First-principles data

DFT-HSE06 gives intermetallic RuSn [P6_3/mmc, no. 194] a cell volume per atom of 19.4 Å^3/atom.
PET-OMAD-S (machine-learned potential) gives intermetallic TiIrRhPt [Pmmm, no. 47] (+1.5% uniaxial strain parallel to [100]) a lowest optical phonon frequency at Γ (imaginary shown as negative) of 129.0 cm-1.